First-principles data

r²SCAN predicts that C substituting for N in Zr2InN [P21/m] (1 in 8) has an a-axis lattice constant of 3.275 angstrom, a b lattice parameter of 4.634 angstrom, a lattice constant c of 9.273 angstrom, an average distance from the dopant site to its 6 nearest neighbors of 2.294 angstrom and a per-atom volume change ΔV/V_0 of 0.473 %.
PBEsol predicts that the (001) surface of Ir8Pd [I4/mmm] (7.7 Å film) has a mean density of states in a window of roughly ±0.2 eV centred on E_F of 1.337 states/eV per atom.
LDA gives a neutral Au-on-Nb antisite in Zr2NbAu [P4/mmm] (32-atom cell) a mean density of states in a window of roughly ±0.4 eV centred on E_F of 1.058 states/eV per atom.
LDA+SOC gives InNi4U [F-43m] a mean density of states in a window of roughly ±0.4 eV centred on E_F of 1.429 states/eV per atom.
PET-OMat-S (machine-learned potential) gives a Sc substitutional on Ti (site 2 of 2) in Ti3La4O12 [R-3] (substituted fraction x = 1/6) an energy of substitution of 1.11 eV.
PBEsol gives V3Fe2 [P4/mmm] a mean density of states in a window of roughly ±0.2 eV centred on E_F of 1.212 states/eV per atom, a spin polarization ratio near the Fermi energy of 44.04 % and a maximum local spin moment of 0.916 μ_B.
r2SCAN+D3(BJ)-ATM predicts that the (110) surface plane of Cd2OSe [Cmc2_1] (10.8 Å thick film) (remark: doubtful: the cells may differ in a second way, such as a distortion that only some of them made, so their differences needn't come from the stated change) has an E_vac − E_VBM of 5.76 eV.
WC gives I substituting for Cl in a sheet of TlOCl (1 in 8) (remark: doubtful) an EA of 5.93 eV.
r2SCAN+D3(BJ)-ATM predicts that a neutral Pd vacancy in Cu5AgPd2 [I4/mmm] (32-atom supercell, referenced to the pure elements) has a ΔE_f of 1.78 eV.
r2SCAN+rVV10 gives a Be substitutional on As (6-fold site) in monoclinic As2Te3 (x_Be = 5%) an a-axis lattice constant of 14.60 angstrom, a b lattice parameter of 4.003 angstrom, a lattice constant c of 9.985 angstrom, an average distance from the dopant site to its 6 nearest neighbors of 2.833 angstrom and a per-atom volume change ΔV/V_0 of -0.276 %.
LDA predicts that the (010) surface plane of AlGa3SeTe5 [Cm] (8.3 Å thick film) has an E_vac − E_VBM of 5.40 eV.
HSE06 predicts that a Mg substitutional on Li in Nb3LiO8 [Cm] (substituted fraction x = 1/4) (remark: doubtful) has a total magnetic moment per cell of 1 μ_B.